Computed values

At the r2SCANh level, boron oxide (B2O3) in P61, No. 169 shows a magnetization M of 0.00 μ_B/atom.